{"compound": "beta1-NiZn", "space_group": "P4/mmm", "system": "(101) surface, no spin", "method": "r2SCAN meta-GGA", "surface energy per unit area [J/m²]": 1.67}
{"compound": "BeSiS3", "space_group": "C2221", "method": "G0W0@r2SCAN", "minimum direct G0W0 band gap (r2SCAN starting point) [eV]": 4.55, "ΔEg (direct minus fundamental, G0W0 from r²SCAN) [eV]": 0.15}